Simulation summary

transition-state theory on rev-vdW-DF2//r²SCAN+rVV10 (no better than guessing on published processes) gives the initial uptake of tricarbonyl(trimethylenemethane)ruthenium after the inhibitor 1-hexyne (100 Pa; a layer with a one-molecule gap in each cell wherever it stays) on clean Ru(0001) vs. amorphous SiO2 with 4.1 OH/nm² (p_precursor = 10 Pa) (remark: this method missed its lab check on sticking probabilities; first steps on ideal surfaces, not a film's selectivity; one patch of a glass that a learned potential made; the limits are for a further step that takes 1 s or no time; the reference surface relaxed to a lower form; the slab has a lower form; this approach missed its lab check on selectivity; uptake on Ru(0001) is rough) a lower bound on the uptake rate on Ru(0001) relative to that on SiO2 at 250 °C, as log10 of -21.0, a lower bound on the uptake rate on Ru(0001) relative to that on SiO2 at 350 °C, as log10 of -17.5, an upper bound on log10 of the uptake-rate ratio, Ru(0001) to SiO2, at 250 °C of -18.6 and an upper bound on log10 of the uptake-rate ratio, Ru(0001) to SiO2, at 350 °C of -13.5.